Compound; Space group; System; Theory; Remark; Result
Ag2TeI4; I4/m; (100) face, 12.0 Å film; N12-SX; -; calculated bandgap 1.85 eV
IrPTe; Pmn21; (010) face, 14.7 Å film; LDA; doubtful: it includes the strain energy of another functional's geometry; specific surface energy 1.64 J m⁻²